{"formula": "ScHfSi2", "sg": "Amm2", "case": "(001) surface", "xc": "r²SCAN", "surface formation energy [J/m2]": 1.68}
{"formula": "ordered Mg0.25Zn0.75O", "sg": "Pmc21", "case": "(120) surface", "xc": "r²SCAN", "surface formation energy [J/m2]": 1.20}
{"formula": "CdAl5", "sg": "P6/mmm", "case": "(20-21) surface", "xc": "r2SCAN+rVV10", "surface formation energy [J/m2]": 0.59}
{"formula": "Sc5C", "sg": "R-3m", "case": "(0001) surface", "xc": "r²SCAN", "surface formation energy [J/m2]": 1.12}
{"formula": "VSe5", "sg": "Cmcm", "case": "(010) surface", "xc": "r2SCAN+rVV10", "surface formation energy [J/m2]": 0.15}
{"formula": "Ba3Mo2O8", "sg": "C2/c", "case": "(001) surface", "xc": "r²SCAN", "remark": "perhaps lowered by a distortion", "surface formation energy [J/m2]": 0.56}
{"formula": "Ca3AsP2", "sg": "P-62m", "case": "(11-22) surface", "xc": "r²SCAN", "remark": "may be polar", "surface formation energy [J/m2]": 0.87}
{"formula": "SrLa8Sc7O24", "sg": "P-1", "case": "(010) surface", "xc": "r²SCAN", "surface formation energy [J/m2]": 1.03}